First-principles data

fcc Co (110)/α-Al (110) interface, fit 4 by r2SCAN+rVV10 → work of separation 3.61 J/m², shortest distance across 2.42 Å, contact potential 0.448 eV
Pnma Ni2Si(100) on Pm-3m TmMg(110) by r2SCAN+rVV10 → work of separation 3.78 J/m², shortest distance across 2.46 Å, contact potential 0.695 eV
Ir (001)/CaO (001) interface by r2SCAN+rVV10 (remark: this method failed a lab check: a work of adhesion's change between two substrates) → work of separation 1.25 J/m², work of adhesion (at most twice the metal's surface energy) 1.25 J/m², contact angle 130 degrees
orthorhombic La₄O₄Se₃ (100)/cubic GeTe (100) interface by r2SCAN+rVV10 → work of separation 0.502 J/m², shortest distance across 2.57 Å, interface dipole -1.23 eV
Fddd Ag2SO4(011) on Fd-3m CoCr2O4(110) by r2SCAN+rVV10 → work of separation 1.55 J/m², shortest distance across 2.03 Å, interface dipole -0.458 eV
R-3m CaCN2(01-12) on P42/mnm MgF2(110) by r2SCAN+rVV10 → work of separation 0.732 J/m², shortest distance across 2.18 Å, interface dipole -0.771 eV
body-centered cubic Nb (110)/monazite-type LaVO₄ (010) interface by r2SCAN+rVV10 (remark: this method failed a lab check: work of separation) → work of separation 2.05 J/m²
rutile-type RuO₂ (100)/rock-salt PbPo (100) interface by r2SCAN+rVV10 (remark: this method failed a lab check: work of separation) → work of separation 0.858 J/m²
TiSi₂ (001) (Fddd)/hexagonal TaSi₂ (0001) interface by r2SCAN+rVV10 → work of separation 5.02 J/m², shortest distance across 2.52 Å, contact potential -0.610 eV
cubic CdTe (110)/cubic GaN (110) interface by r2SCAN+rVV10 → work of separation 0.853 J/m², shortest distance across 2.27 Å, interface dipole -0.243 eV
rhombohedral BaSnF₆ (01-12)/cubic Si (100) interface, fit 3 by r2SCAN+rVV10 → work of separation 0.611 J/m², shortest distance across 1.80 Å, interface dipole -1.03 eV
rhombohedral MgPSe₃ (0001)/hexagonal WSe₂ (0001) interface by r2SCAN+rVV10 → work of separation 0.270 J/m², shortest distance across 3.64 Å, interface dipole -0.00797 eV